First-principles data

| Formula | Space group | System | Method | Remark | Result |
|---|---|---|---|---|---|
| Ti₃Se₅S | - | 2D sheet, biaxial in-plane strain ε = +0.5% | GFN1-xTB (tight binding) | - | strain energy 0.212 meV per atom; mean normal membrane stress (tension positive) 0.209 N/m |
| BaPO₃ | P2₁/c, No. 14 | uniaxial [100] strain of +3% | PET-OMAD-S (machine-learned potential) | - | strain energy 1.988 meV per atom; applied uniaxial stress (σ > 0 for tension) 1.235 GPa |
| θ-CuGa₂ | - | +4.5% (001) biaxial strain | PET-OMat-S (machine-learned potential) | - | strain energy 18.05 meV per atom; mean in-plane stress (negative in compression) 3.494 GPa |
| HfZrNbN₃ | I4mm, No. 107 | (110) plane strained biaxially by +2%, remaining dimensions unchanged | DFT (PBEsol) | - | strain energy 18.50 meV per atom; mean in-plane stress (negative in compression) 12.77 GPa |
| TlInS₃ | R3m, No. 160 | +2% (0001) biaxial strain | MACE-MPA-0+D3(BJ) (machine-learned potential) | - | strain energy 6.234 meV per atom; mean in-plane stress (negative in compression) 2.177 GPa |
| ordered Sn₀.₁Si₀.₄Ge₀.₅ | Cm, No. 8 | uniaxial [001] strain of +1.5% | SevenNet-l3i5 (machine-learned potential) | - | strain energy 1.495 meV per atom; applied uniaxial stress (σ > 0 for tension) 1.393 GPa |
| cubic LaAlO₃ | - | uniaxial [001] strain of -3% | PBE+D3 | - | strain energy 9.628 meV per atom; applied uniaxial stress (σ > 0 for tension) -9.601 GPa |
| BaNiF₄ | Cmc2₁, No. 36 | uniaxial [100] strain of -0.75% | PET-OMat-S (machine-learned potential) | - | strain energy 0.218 meV per atom; applied uniaxial stress (σ > 0 for tension) -0.634 GPa |
| HfWO₅ | Pm, No. 6 | +0.75% (100) biaxial strain | SevenNet-0 (machine-learned potential) | - | strain energy 0.995 meV per atom; mean in-plane stress (negative in compression) 1.445 GPa |
| ordered AlTe₀.₅Se₀.₅ | P6̄m2, No. 187 | under +1.5% shear between [112̄0] and [0001] | PET-MAD-S 1.6+D3(BJ) (machine-learned potential) | - | strain energy 0.149 meV per atom; shearing stress 0.118 GPa |
| ordered Ge₀.₉Si₀.₁ | R3m, No. 160 | -1.5% (101̄0) biaxial strain | Tersoff (force field) | - | strain energy 5.754 meV per atom; mean in-plane stress (negative in compression) -2.815 GPa |
| rhombohedral BaTiO₃ | R3m, No. 160 | +3% (0001) biaxial strain | DFT (PBEsol) | doubtful | strain energy 20.36 meV per atom |
| Sn2PtS2Se4 | - | sheet, +3.2% biaxial strain in its plane | SevenNet-l3i5 (machine-learned potential) | - | strain energy 14.88 meV per atom; mean normal membrane stress (tension positive) 1.679 N/m |
| NaFeAs | P4/nmm | +1.2% biaxial strain in the (001) plane | MACE-MPA-0 (machine-learned potential) | - | strain energy 1.579 meV per atom; mean in-plane stress (negative in compression) 1.228 GPa |
| SnGe₆Pb | Pm, No. 6 | (100) plane strained biaxially by +2%, remaining dimensions unchanged | GFN1-xTB (tight binding) | - | strain energy 8.878 meV per atom; mean in-plane stress (negative in compression) 2.448 GPa |
| CuInSTe | I2₁2₁2₁, No. 24 | under +2.4% shear between [100] and [010] | PET-OMat-S (machine-learned potential) | - | strain energy 1.491 meV per atom; shearing stress 0.784 GPa |